formula; space group; system; functional; remark; result
tetragonal MnPdP (manganese palladium phosphide); #129; (100) surface plane, 5.4 Å thick film; DFT-r2SCAN; -; surface energy 1.17 J/m2
rhombohedral CrMn₃S₆ (chromium manganese sulfide); #148; neutral manganese vacancy (VMn) (site 2 of 2), periodic cell with 30 atoms; PBEsol+DMFT; -; "largest lasting moment of a d shell in the paramagnet 2.680 μB; largest instantaneous moment of a d shell 3.037 μB"
rhombohedral MgNi₄P₂ (magnesium nickel phosphide); #166; (101̄1) surface plane, 9.7 Å thick film; DFT-PBEsol; -; density of states within about 0.2 eV of the Fermi level 0.594 states/eV per atom
ordered ReS₀.₅Se₀.₅Te; -; arsenic dopant on a sulfur site (AsS) in a sheet, 1 out of 6; DFT-PBEsol; doubtful: the cell isn't fully relaxed; substitution energy 1.40 eV
monoclinic ordered Rb₀.₄Na₀.₆Br; #12; neutral bromine vacancy (VBr) (next to 4 Na), 30-atom supercell, referenced to the pure elements; r²SCAN+rVV10; doubtful: it includes the strain energy of another functional's geometry; formation energy 4.55 eV
orthorhombic ZrSb (zirconium antimonide); #63; (010) surface plane, 15.6 Å thick film; DFT-PBEsol; -; density of states within about 0.2 eV of the Fermi level 0.726 states/eV per atom
hexagonal Pd₆Sn₂Te (palladium tin telluride); #189; neutral palladium vacancy (VPd) (12-fold site), 27-atom supercell, referenced to the pure elements; DFT-PBEsol; -; formation energy 0.78 eV
beta-lithium aluminum hydride(001) surface; -; 5.2 Å thick film; DFT-HSE06; -; calculated band gap 5.49 eV
BeCN2; -; (100) film, about 9 Å thick (on the ordered crystal's own axes), with Si for the outermost C; DFT-HSE06; -; electron affinity 4.18 eV
rhombohedral Hf₂AlN (hafnium aluminum nitride); #166; neutral aluminum self-interstitial (Alᵢ), periodic cell with 28 atoms; DFT-r2SCAN; -; density of states within about 0.4 eV of the Fermi level 0.410 states/eV per atom
Y8SbB18; C2/c; far pair; DFT-HSE06; doubtful: it includes the strain energy of another functional's geometry; interaction energy of the pair (negative for attraction) 0.303 eV
LaNi2BiAs; P4/nmm; (100) surface, 4.4 Å film; DFT-r2SCAN; -; calculated band gap 0.00 eV